{"formula": "baddeleyite-type HfO2", "case": "As substitutional on Hf (AsHf), net spin 1 μB at charge 0 and 0 μB at charge -1", "xc": "HSE06 + one-dimensional multiphonon theory", "remark": "one charge is never the lowest (negative U); the host also self-traps holes; from an extrapolated curve; other routes probably dominate; near or past the s-wave limit, so it only shows fast capture; such values missed their lab check badly, and real capture can be far faster", "σp(T = 300 K) for direct multiphonon capture of a hole at a defect of charge -1 [cm²]": 4.3e-16, "σp(T = 150 K) for direct multiphonon capture of a hole at a defect of charge -1 [cm²]": 3.7e-16, "σp(T = 450 K) for direct multiphonon capture of a hole at a defect of charge -1 [cm²]": 7.1e-16, "hole trapping coefficient at 300 K via direct multiphonon emission, trap charge state -1 prior to capture [cm³/s]": 2.8e-09, "apparent activation energy Eσ for hole capture at charge -1, from the cross-section near 300 K [eV]": 0.02}